DFT results

ωB97X-D3(BJ) run on transition state of the gas-phase protolysis MoCp2Cl2 + N2H4 → Mo(NH2NH)CpCl2 + CpH, step 2 of 2 along the triplet reaction coordinate finished: magnitude of the imaginary frequency = 1362 cm-1, total Hirshfeld charge on the first reactant's atoms = -0.31 e, net spin population on the first reactant's atoms = 1.95
ωB97X-D3(BJ) run on gaseous MnCp(CO)2(N2), name: dicarbonyl(cyclopentadienyl)(dinitrogen)manganese finished: shortest Mn-C distance (center to ligand) = 1.802 Å, longest Mn-C distance (center to ligand) = 2.154 Å, Mn-N distance (center to ligand) = 1.892 Å, C-Mn-C angle = 93 degrees, C-Mn-Cp angle = 122 degrees, C-Mn-N angle = 94 degrees